DFT results

amorphous phase of InGaZnO4 (270 K/ps quench), O atom (bonded to 1 In, 1 Ga and 2 Zn at 1.87 to 2.39 Å), quenched sample no. 2, free of defects
functional: DFT (r2SCAN)
remark: such values missed their lab check; a learned potential made the glass
C_Q(¹⁷O): 1.75 MHz
η (EFG): 0.59

clean Si(111)-(2×2) with adatoms, neutral Sn atom on Si's site, 1.54 nm² surface cell
functional: rev-vdW-DF2//r2SCAN+rVV10
remark: r2SCAN+rVV10 missed its lab check
segregation energy from the sixth atomic layer to an adatom's place (negative if favourable): -1.26 eV
segregation energy from the sixth atomic layer to the top atomic layer (a site that bears an adatom) (negative if favourable): -0.64 eV
segregation energy from the sixth atomic layer to the top atomic layer (a threefold site) (negative if favourable): -0.75 eV
energy change on moving the atom from the sixth layer to the second layer: -0.42 eV
E_seg(6→3), negative = favourable: -0.19 eV

β-ZrF4(-111), reaction Zr(hfac)4* → Zr vacancy + Zr(hfac)4(g) at a top Zr atom (originally bonded to 6 F), 1.80 nm² cell
functional: RPBE//r2SCAN+rVV10
remark: not checked against measurements; crowded by its periodic images
energy required for desorption of the etch product: -0.85 eV

Be atom dissolved interstitially in amorphous InGaZnO4, defect charge +2, energetically preferred site of each cell, arithmetic mean over cells
functional: DFT (r2SCAN)
remark: a learned potential made the glass
electrons lost by Be according to Bader charge analysis: 1.76 e
net spin magnetization: 0 μ_B

the gas-phase dissociative ionization e⁻ + HNMe2 → NMe2 + H⁺ + 2 e⁻, parent molecule: dimethylamine
functional: B2GP-PLYP-D3(BJ)//ωB97X-D3(BJ)
remark: this method's mean absolute error is over its lab check's limit
thermochemical reaction threshold ΔE(0 K): 17.44 eV

substitutional C on the N site in the TiN(001)/m-HfO2(010)/TiN(001) metal–insulator–metal stack, electrode termination layer at interface 1, number of Ti neighbours = 5, sheet density 9.4×10¹³/cm²
functional: LAK
remark: one site in one model
net atomic charge of C from Bader analysis: -1.91 e

interstitial H atom in a stack of amorphous HfO2 between two W(110) electrodes, with 6.2 excess O atoms per nm², in the electrode, 3.8 Å from interface 1, 8.8×10¹³ cm⁻²
functional: hybrid DFT (HSE06)
remark: one site in one model; only its sign was checked against measurements
shift of the metal/oxide barrier for electrons (positive toward higher effective work function): 0.00 eV

the reaction Mo(CO)2(NO)* → Mo(CO)2* + NO* on Mo(111)
functional: rev-vdW-DF2
Mo–N distance in the transition state, breaking bond: 2.64 Å
rigid-slab imaginary frequency at the first-order saddle point, given as a positive number: 64 cm^-1
Q_ads^TS (Bader, net): -2.60 e
zero-point energy correction to the forward activation energy: 0.00 eV

Ir(111) with 8.8 F per nm² on its terrace, etch step *IrF4 + *F → IrF5(g) (the Ir is an adatom, and takes F from the terrace), 1.02 nm² cell
functional: rev-vdW-DF2//r2SCAN+rVV10
remark: not checked against measurements; its electronic state is in doubt; the initial surface has a lower form
energy change of the surface reaction up to the adsorbed products, without desorption: 0.35 eV

amorphous multicomponent oxide with In, Ga and Zn cations in a mole ratio of 1:2:1, O atom (neighbours Ga at 1.87 Å (which has 4 O), In at 2.11 Å (5 O), In at 2.22 Å (6 O), In at 2.58 Å (4 O); 2.07 Å from the defect) at an O vacancy (charge 0; the missing O was bonded to 3 In and 1 Ga; nearest metals In at 1.3 Å, Ga at 2.0 Å, In at 2.4 Å, In at 2.5 Å and Zn at 3.1 Å), 1 eV broadening, energies calibrated against the measured ZnO peak
functional: LAK with a full core hole on r2SCAN geometries
remark: not checked against measurements; a learned potential made the glass
O K-edge XANES peak height (absolute cross section, peak 1 of 3): 1.22 Mb
oxygen K-edge photoabsorption cross section at peak 2 of 3: 0.61 Mb
O K-edge absorption cross section at the 3rd of 3 peaks: 0.76 Mb

monoclinic (P21/c) Hf0.5Zr0.5O2 with V on 6.25% of the cation sites and N on 3.12% of the anion sites, stress-free, one quasi-random Hf15Zr15V2O62N2 cell
functional: DFT (PBEsol)
remark: not checked against measurements
tr(ε∞)/3: 5.36

6-atom Fe nucleus on a Ru(0001) substrate, most stable structure located, not reacted with the substrate
functional: r2SCAN+rVV10
remark: this method missed its lab check; a larger cell may hold a lower, longer shape; its magnetic state differs between methods
energy cost of dividing into two surface-bound clusters with 4 and 2 atoms: 0.52 eV

isolated neutral B–In atom pair, most stable electronic state found within the spin-unrestricted approach
functional: scalar-relativistic ωB97M-V
remark: unlike r2SCAN's
excess of α over β electrons at an interatomic distance of 0.35 Å: 0.00

monoclinic HfO2 (P21/c), interstitial Mo, charge -1, spin 1/2, about C1 symmetry, nucleus: Hf with 7 O at 2.12 to 2.27 Å and 1 Mo at 2.53 Å, 2.53 Å from the atom with the most spin
functional: hybrid DFT (HSE06)
remark: hardly checked against measurements for such a metal; the isotropic part lacks core polarization
Hf-177 isotropic HFCC: 8.43 MHz
¹⁷⁷Hf anisotropic hyperfine parameter b (A∥ = a + 2b): -0.65 MHz

SiHBr on the Si-terminated (021) facet of TiSi2 in the C49 structure (axis convention a < c < b)
functional: r2SCAN+rVV10//rev-vdW-DF2
remark: the same calculation in rev-vdW-DF2 missed its lab check; some starts fell apart, so it may be short-lived
formation energy w.r.t. SiH4(g) + HBr(g) + H2(g): -1.65 eV

reaction 2 Ni(acac)2(g) + 1/2 Si2Cl6(g) + 7/2 H2(g) → Ni2Si(s) + 4 CH3C(O)CHCCH2(g) + 3 HCl(g) + 4 H2O(g), acac: acetylacetonate
functional: RPBE//rev-vdW-DF2
remark: this method missed its lab check, putting depositions too far uphill
ZPE-uncorrected reaction energy (electronic energies only): 5.78 eV
reaction free energy at 200 °C with each gas at 1 bar: 0.86 eV
reaction free energy at 300 °C with each gas at 1 bar: -0.13 eV
reaction free energy at 400 °C with each gas at 1 bar: -1.11 eV

interstitial H in amorphous In-Ga-Zn-O with an In:Ga:Zn atomic ratio of 1:1:2, averaged over sites, EF = CBM, ½H2 reference
functional: HSE06 (relaxed in HSE06)
remark: a learned potential made the glass; not checked against measurements; some of its traps are shallow in r2SCAN, and may ionise in a larger cell
formation energy of the defect in the -1 charge state: 0.52 eV

bare RuAl(110), O atom (bonded to C; one of 3 alike) of intact adsorbed dicobalt hexacarbonyl tert-butylacetylene, coverage 1.00 per nm²
functional: r2SCAN ΔSCF on r2SCAN+rVV10 geometries
remark: its lab check passed, but had no case like this; at best metastable, as a reacted form is lower
binding energy Eb of the oxygen 1s level with respect to the Fermi energy after calibration to one experimental line: 532.84 eV

bare TiN(100) versus amorphous Al2O3 with 7.2 OH per nm², initial uptake of MoOCl4 after the inhibitor acetic acid (100 Pa; a full layer wherever it stays), precursor at 10 Pa
functional: transition-state theory on rev-vdW-DF2//r2SCAN+rVV10 (no better than guessing on published processes)
remark: this method missed its lab check on sticking probabilities; first steps on ideal surfaces, not a film's selectivity; one patch of a glass that a learned potential made; the limits are for a further step that takes 1 s or no time; the slab has a lower form; this approach missed its lab check on selectivity; uptake on TiN(100) is rough
lower bound of log10 of the TiN(100)-to-Al2O3 uptake-rate ratio at 250 °C: 5.1
upper estimate of the log10 relative uptake rate, TiN (100) versus Al2O3, at 250 °C: 23.9

an O vacancy with added N near the interface of amorphous HfO2 on amorphous In2O3, 0.0 Å into the amorphous HfO2 from interface 1
functional: hybrid DFT (HSE06)
remark: one site in one model; a lower structure may be missing; includes a wider rearrangement of the stack; not checked against measurements
reaction energy of passivation with N2 as the atomic reservoir, EF at midgap of amorphous In2O3 (negative if exothermic): 1.20 eV
E_reaction (passivation by NH3, −3/2 H2) at EF = E_midgap of a-In2O3, negative for exothermic: 2.31 eV

aqueous [Fe(OH)2(H2O)4]⁺, octahedral, sextet
functional: B3LYP-D4/C-PCM with 12 explicit outer waters
mean Fe–O(hydroxido) bond length: 1.922 Å
mean Fe–O(aqua) distance: 2.136 Å
mean number of H-bonds donated by the solute to the outer waters: 9
average number of H-bonds accepted from outer-shell waters: 5.7

gaseous CoF2Cl, name: chlorodifluorocobalt
functional: PBE0-D3(BJ)//ωB97X-D3(BJ)
remark: not checked against measurements; not a one-electron transition, so may not be a spectrum's first strong band
vertical photodetachment energy of the anion: 4.41 eV

wurtzite-type GaN with scandium substituted on 41.7% of the cation sites, (0001) film, biaxial strain ε = +2%, one quasi-random cation arrangement in a Ga28Sc20N48 cell
functional: DFT (r2SCAN)
remark: not checked against measurements
k_t²: 25.2 %

CaF2 (Fm-3m), interstitial Li, in the lowest form on its migration path
functional: DFT (r2SCAN)
remark: not checked against measurements
diagonal component of the isotropic elastic dipole tensor, P11 = P22 = P33 (charge state +1, EF at VBM, positive for lattice expansion): 2.3 eV

a shorted capacitor of wurtzite AlN (0001) between Ir(110) electrodes, 8 cation planes thick, fcc Ir strained to fit the film, abrupt single-domain model
functional: RPBE on r2SCAN+rVV10 geometries
remark: not checked against measurements
out-of-plane electric field in the film (negative when opposite to the polarization): -2.8 MV/cm

one Sn atom on a free-standing 1H-MoSe2 sheet with an isolated Mo vacancy
functional: RPBE on r2SCAN+rVV10 geometries
remark: the same calculation in r2SCAN+rVV10 missed its lab check
binding energy at the most stable site, relative to the free atom (positive = bound): 3.94 eV
relative energy of the permeation transition state (reference: isolated atom): -2.23 eV
most favorable site energy, adatom on the perfect sheet as reference: -3.36 eV
energy at the top of the pass-through path measured from the adatom state on the pristine monolayer: -1.64 eV

elementary step CH3C* + * → CH2C* + H* on NbSi2(10-12) with Si termination
functional: rev-vdW-DF2
remark: the barrier may be too low, as DFT didn't follow the whole path
C–H distance in the transition state, breaking bond: 1.62 Å
rigid-slab imaginary frequency at the first-order saddle point, given as a positive number: 752 cm^-1
Q_ads^TS (Bader, net): -1.61 e
zero-point energy correction to the forward activation energy: -0.16 eV

β-Si3N4(0001) (NH2: 6.0 nm⁻², NH: 6.0 nm⁻²), band of the Si-N stretch of NH bonded to Hf and Si (mixed with the motion of the slab's own bonds; one mode per cell) at the reacting site after the step N-H* + Hf(NMe2)4 → N-Hf(NMe2)3* + HNMe2, cell area 1.5 nm²
functional: r2SCAN+rVV10
remark: not checked against measurements; the product may have lower forms
surface-normal component of the infrared intensity per cell: 95 km/mol

a shorted capacitor of tetragonal (P4mm) PbTiO3 (001) between Pt(001) electrodes, 21 cation planes thick, ending in PbO, fcc Pt strained to fit the film, abrupt single-domain model
functional: PBEsol on r2SCAN+rVV10 geometries
remark: the same calculation in r2SCAN+rVV10 missed its lab check; includes any change in the interface's bonding
change in electron barrier height on polarisation reversal (pointing away from the electrode minus towards it): 0.31 eV

O vacancy near the interface of HfO2/SiO2 on the (001) surface of Si, 2.6 Å into the amorphous SiO2 from interface 1, the upper (001) face of Si against SiO2, total charge 0, reaction: among the atoms of Si-Si + HF, a step that breaks F-H and forms Hf-O, O-Hf, Si-H and Si-F
functional: hybrid DFT (HSE06)
remark: one path at one site in one model; the reactants have a lower arrangement; not checked against measurements
energy change from the isolated neutral site and gaseous HF to the initial state: 0.47 eV

reaction C2H2* + O* → CHC* + OH* on the Rh(111) surface
functional: harmonic transition-state theory on optB88-vdW//rev-vdW-DF2
remark: the same calculation in rev-vdW-DF2 missed its lab check on barriers
log10 k_fwd (s⁻¹ per site, unit coverages) at 200 °C: -4.4
log10 k_fwd (s⁻¹ per site, unit coverages) at 300 °C: -1.2
log10 k_fwd (s⁻¹ per site, unit coverages) at 400 °C: 1.0
log₁₀(k_−1/s⁻¹), reverse step, per site with θ = 1 for each reacting adsorbate, T = 300 °C: 3.6

H3PO4-assisted hydrolysis of the Si–O bond in the SiO2 cluster model Si(OSiH3)2Cl-OSiH3 in aqueous solution, 3 additional explicit water molecules, 1 M etchant, associative mechanism
functional: ωB97M-V/SMD//B3LYP-D4
remark: this method missed its lab check; the change with temperature is unreliable
largest free energy barrier at 80 °C measured from the reactants or any preceding minimum: 96.0 kJ/mol
common logarithm of the transition-state theory (TST) rate per bond per second in 1 molar etchant at 80 °C: -1.3
largest free energy barrier at 160 °C measured from the reactants or any preceding minimum: 115.2 kJ/mol
common logarithm of the transition-state theory (TST) rate per bond per second in 1 molar etchant at 160 °C: -0.9